Computed values

| compound | case | theory | remark | result |
|---|---|---|---|---|
| amorphous In-Zn oxide (In:Zn = 1:5) | In atom (bonded to 5 O; 3.64 Å from the defect) at an O vacancy (charge 0; the missing O was bonded to 1 In and 3 Zn; nearest metals Zn at 1.7 Å, Zn at 1.7 Å, Zn at 1.7 Å, In at 2.5 Å and In at 3.4 Å) | LAK on r2SCAN geometries | such values missed their lab check, which had only other elements; a learned potential made the glass | ¹¹⁵In C_Q -291 MHz |
| amorphous ternary oxide containing indium and zinc in a mole ratio of 5 to 1 | In atom (bonded to 5 O at 2.09 to 2.16 Å) (the higher in coupling of 2 such), no defects, quench #4 | r2SCAN with semicore states | such values missed their lab check, which had only other elements; a learned potential made the glass | ¹¹⁵In C_Q 244 MHz |
| amorphous oxide with a metal composition of In:Ga:Zn = 10:1:1 | In atom (bonded to 6 O; 3.82 Å from the defect) at an O vacancy (charge 0; the missing O was bonded to 3 In and 1 Zn; nearest metals In at 2.1 Å, In at 2.1 Å, Zn at 2.6 Å, In at 2.9 Å and Zn at 3.7 Å) | LAK on r2SCAN geometries | such values missed their lab check, which had only other elements; a learned potential made the glass | ¹¹⁵In C_Q 140 MHz |
| amorphous ternary oxide containing indium and gallium in a mole ratio of 2 to 1 | In atom (bonded to 5 O; 3.63 Å from the defect) at an O vacancy holding two H (charge +2; as one H on metal and a hydroxyl; the missing O was bonded to 1 In and 2 Ga; nearest metals Ga at 2.0 Å, Ga at 2.1 Å, In at 2.4 Å, In at 3.0 Å and Ga at 3.7 Å) | HSE06 on r2SCAN geometries | such values missed their lab check, which had only other elements; a learned potential made the glass | ¹¹⁵In C_Q -175 MHz |
| amorphous oxide with a metal composition of In:Ga:Zn = 3:1:1 | In atom (bonded to 5 O; 3.48 Å from the defect) at an O vacancy (charge 0; the missing O was bonded to 1 In and 2 Ga; nearest metals In at 1.5 Å, Ga at 1.6 Å, Ga at 2.4 Å, Zn at 2.7 Å and In at 3.4 Å) | HSE06 on r2SCAN geometries | such values missed their lab check, which had only other elements; a learned potential made the glass | ¹¹⁵In C_Q -249 MHz |
| amorphous ternary oxide containing indium and zinc in a mole ratio of 2 to 1 | In atom (bonded to 6 O at 2.04 to 2.39 Å), no defects, quench #3 | LAK on r2SCAN geometries | such values missed their lab check, which had only other elements; a learned potential made the glass | ¹¹⁵In C_Q -225 MHz |
| amorphous In2O3 | In atom (bonded to 6 O at 2.14 to 2.29 Å), defect-free, quenched sample 7 | LAK on r2SCAN geometries | such values missed their lab check, which had only other elements; a learned potential made the glass | ¹¹⁵In C_Q 189 MHz |
| amorphous oxide with a metal composition of In:Ga:Zn = 2:1:3 | In atom (bonded to 5 O and 1 H; to 6 O without the defect; 2.31 Å from the defect) at an O vacancy holding one H (charge +1; as H on metal; the missing O was bonded to 3 In and 1 Zn; nearest metals In at 2.0 Å, Zn at 2.3 Å, In at 2.4 Å, In at 2.5 Å and Zn at 2.8 Å) | DFT (r2SCAN) | such values missed their lab check, which had only other elements; a learned potential made the glass | ¹¹⁵In C_Q 176 MHz; asymmetry parameter η of the electric field gradient tensor 0.59 |
| amorphous oxide with a metal composition of In:Ga:Zn = 3:2:1 | In atom (bonded to 6 O at 2.03 to 2.48 Å), no defects, quench #5 | LAK on r2SCAN geometries | such values missed their lab check, which had only other elements; a learned potential made the glass | ¹¹⁵In C_Q 297 MHz |
| amorphous oxide with a metal composition of In:Ga:Zn = 2:1:1 | In atom (bonded to 5 O; to 6 O without the defect; 3.65 Å from the defect) at an O vacancy (charge +2; the missing O was bonded to 1 In and 2 Ga; nearest metals Ga at 1.7 Å, Ga at 2.2 Å, In at 2.3 Å, Zn at 3.1 Å and In at 3.3 Å) | HSE06 on r2SCAN geometries | such values missed their lab check, which had only other elements; a learned potential made the glass; includes a lasting rearrangement of the glass | ¹¹⁵In C_Q 359 MHz |
| amorphous In-Ga-Zn oxide (In:Ga:Zn = 5:1:6) | In atom (bonded to 6 O; 2.87 Å from the defect) at interstitial H (charge +1; as a hydroxyl; nearest metals Zn at 2.4 Å, Zn at 2.4 Å, In at 2.6 Å, Ga at 2.7 Å and In at 2.9 Å) | HSE06 on r2SCAN geometries | such values missed their lab check, which had only other elements; a learned potential made the glass | ¹¹⁵In C_Q -102 MHz |
| amorphous oxide with a metal composition of In:Ga:Zn = 2:3:1 | In atom (bonded to 5 O and 1 H; to 6 O without the defect; 2.11 Å from the defect) at an O vacancy holding two H (charge +2; as one H on metal and a hydroxyl; the missing O was bonded to 1 In and 2 Ga; nearest metals Ga at 1.9 Å, In at 2.1 Å, Ga at 2.5 Å, In at 3.1 Å and Ga at 3.5 Å) | LAK on r2SCAN geometries | such values missed their lab check, which had only other elements; a learned potential made the glass | ¹¹⁵In C_Q 235 MHz |
| amorphous ternary oxide containing indium and gallium in a mole ratio of 1 to 1 | In atom (bonded to 5 O; 3.57 Å from the defect) at an O vacancy (charge 0; the missing O was bonded to 1 In and 2 Ga; nearest metals Ga at 1.4 Å, In at 1.9 Å, Ga at 2.2 Å, In at 3.6 Å and Ga at 3.7 Å) | DFT (r2SCAN) | such values missed their lab check, which had only other elements; a learned potential made the glass | ¹¹⁵In C_Q -251 MHz; asymmetry parameter η of the electric field gradient tensor 0.60 |
| amorphous oxide with a metal composition of In:Ga:Zn = 4:1:1 | In atom (bonded to 5 O; 3.15 Å from the defect) at an O vacancy holding one H (charge -1; as H on metal; the missing O was bonded to 4 In; nearest metals In at 1.8 Å, In at 2.1 Å, In at 2.5 Å, In at 2.5 Å and Ga at 3.4 Å) | DFT (r2SCAN) | such values missed their lab check, which had only other elements; a learned potential made the glass; it may ionize in a larger cell; metals trap two of the electrons, and in HSE06 such forms are almost never as stable as charge +1 | ¹¹⁵In C_Q 268 MHz; asymmetry parameter η of the electric field gradient tensor 0.28 |
| amorphous InGaZnO4 cooled from the melt at 3 K/ps | In atom (bonded to 5 O; 3.36 Å from the defect) at interstitial H (charge +1; as a hydroxyl; nearest metals Ga at 2.4 Å, Zn at 2.5 Å, In at 2.6 Å, In at 3.1 Å and Zn at 3.1 Å) | LAK on r2SCAN geometries | such values missed their lab check, which had only other elements; a learned potential made the glass | ¹¹⁵In C_Q 211 MHz |
| amorphous ternary oxide containing indium and gallium in a mole ratio of 3 to 1 | In atom (bonded to 5 O at 2.03 to 2.23 Å), no defects, quench #5 | r2SCAN with semicore states | such values missed their lab check, which had only other elements; a learned potential made the glass; the sign means little, as η is near 1 | ¹¹⁵In C_Q -276 MHz |
| amorphous ternary oxide containing indium and zinc in a mole ratio of 1 to 2 | In atom (bonded to 6 O; 2.20 Å from the defect) at an O vacancy (charge +2; the missing O was bonded to 2 In and 2 Zn; nearest metals In at 2.2 Å, Zn at 2.2 Å, In at 2.3 Å, Zn at 2.8 Å and Zn at 3.4 Å) | DFT (r2SCAN) | such values missed their lab check, which had only other elements; a learned potential made the glass | ¹¹⁵In C_Q 168 MHz; asymmetry parameter η of the electric field gradient tensor 0.21 |
| amorphous oxide with a metal composition of In:Ga:Zn = 5:1:3 | In atom (bonded to 6 O at 2.10 to 2.39 Å), no defects, quench #6 | r2SCAN with semicore states | such values missed their lab check, which had only other elements; a learned potential made the glass; the sign means little, as η is near 1 | ¹¹⁵In C_Q 211 MHz |
| amorphous ternary oxide containing indium and gallium in a mole ratio of 1 to 5 | In atom (bonded to 5 O; 3.70 Å from the defect) at an O vacancy holding one H (charge +1; as H on metal; the missing O was bonded to 1 In and 2 Ga; nearest metals Ga at 1.7 Å, In at 2.1 Å, Ga at 2.3 Å, Ga at 3.2 Å and Ga at 3.4 Å) | LAK on r2SCAN geometries | such values missed their lab check, which had only other elements; a learned potential made the glass | ¹¹⁵In C_Q 315 MHz |
| amorphous ternary oxide containing indium and zinc in a mole ratio of 1 to 1 | In atom (bonded to 4 O; 3.73 Å from the defect) at interstitial H (charge -1; as H on metal; nearest metals In at 1.8 Å, In at 2.7 Å, Zn at 2.9 Å, In at 2.9 Å and Zn at 3.5 Å) | HSE06 on r2SCAN geometries | such values missed their lab check, which had only other elements; a learned potential made the glass; the structure isn't a minimum in HSE06; usually not the lowest form at this charge | ¹¹⁵In C_Q 330 MHz |